Simulation summary

BaTiSiO5 [C2/c]; HSE; optical dielectric constant 3.99; refractive index 2.00; linear birefringence 0.211; sub-gap reflectivity R 0.111; electronic polarisability 12.4 Å³ per formula unit
Na3P3O6N3H3·H2O [C2]; r²SCAN; optical dielectric constant 2.43; ionic dielectric constant ε_ion 3.34; refractive index 1.56; linear birefringence 0.015; sub-gap reflectivity R 0.048; electronic polarisability 17.1 Å³ per formula unit
Mn2O7Y2 [Fd-3m]; HSE; optical dielectric constant 6.14; refractive index 2.48; linear birefringence 0.000; sub-gap reflectivity R 0.181; electronic polarisability 18.4 Å³ per formula unit
In2O7Sn2 [Fd-3m]; HSE; optical dielectric constant 4.26; refractive index 2.06; linear birefringence 0.000; sub-gap reflectivity R 0.120; electronic polarisability 16.6 Å³ per formula unit
AlMg14NiO16 [Pmmm]; HSE; optical dielectric constant 3.13; refractive index 1.77; linear birefringence 0.021; sub-gap reflectivity R 0.077; electronic polarisability 29.4 Å³ per formula unit
spinel Lu2MgSe4; HSE; optical dielectric constant 5.51; refractive index 2.35; linear birefringence 0.000; sub-gap reflectivity R 0.162; electronic polarisability 26.6 Å³ per formula unit
ClCuLaO7Ta2 [P4/mmm]; r2SCAN and HSE06 (remark: has imaginary modes); optical dielectric constant 4.28; refractive index 2.07; linear birefringence 0.049; sub-gap reflectivity R 0.121; electronic polarisability 21.9 Å³ per formula unit; highest infrared-active longitudinal optical mode frequency 1056 cm^-1
F3La [Pmmn]; HSE; optical dielectric constant 2.82; refractive index 1.68; linear birefringence 0.036; sub-gap reflectivity R 0.064; electronic polarisability 4.57 Å³ per formula unit [lab value: F3La (P-3c1): refractive index = 1.6 (approximate)]
HfRu2Si [Fm-3m]; HSE; optical dielectric constant 20.5; refractive index 4.53; linear birefringence 0.000; sub-gap reflectivity R 0.407; electronic polarisability 12.0 Å³ per formula unit
InAlS2 [C2/c]; HSE; optical dielectric constant 8.36; refractive index 2.89; linear birefringence 1.037; sub-gap reflectivity R 0.236; electronic polarisability 16.1 Å³ per formula unit
FInN [C2/m]; HSE; optical dielectric constant 3.84; refractive index 1.96; linear birefringence 0.408; sub-gap reflectivity R 0.105; electronic polarisability 7.24 Å³ per formula unit
LaO6SbSr2 [P2_1/c]; r²SCAN; optical dielectric constant 3.78; ionic dielectric constant ε_ion 14.0; refractive index 1.94; linear birefringence 0.017; sub-gap reflectivity R 0.103; electronic polarisability 17.3 Å³ per formula unit